Calculated properties

Q: What does PBEsol give for SnO2 in Imma?
A: The computed direct band gap is 1.805 eV.
When SnO2 (P42/mnm) is measured, the band gap is 3.7 eV (n-type).

Task: estimate the HSE06 result for cubic perovskite AlBiO3 in No. 221.
Answer: computed direct band gap 2.987 eV

Task: estimate the LDA result for Cu2InGaO4 in P2/m (-3% uniaxial strain along [100]).
Answer: computed direct band gap 0.764 eV

Q: What does HSE06@PBE give for GaBiO3 in No. 140?
A: The computed direct band gap is 2.719 eV.